DFT results

crystal & system & method & remark & result \\
\hline
SiFI3* scission to SiFI2* + I* on Si-terminated ZrSi2 (021) (axis convention c < a < b) & - & rev-vdW-DF2 & the saddle is mainly another motion than the bond's breaking & Si-I distance in the transition state (breaking bond) 2.69 Å; magnitude of the transition state's imaginary frequency (rigid slab) 12 cm-1; net Bader charge on the adsorbate in the transition state -0.25 e; zero-point correction to the forward barrier -0.01 eV \\
a-In–Ga–Zn–O with cation ratio In:Ga:Zn = 3:2:1 & O atom (bonded to 2 In and 2 Ga; 2.78 Å from the defect) at an O vacancy holding two H (charge 0; as two H on metals; the missing O was bonded to 2 In and 1 Ga; nearest metals Ga at 2.0 Å, In at 2.0 Å, In at 2.2 Å, Ga at 3.2 Å and Ga at 3.4 Å) & LAK on r2SCAN geometries & such values missed their lab check; a learned potential made the glass & quadrupole coupling C_Q of ¹⁷O -1.47 MHz \\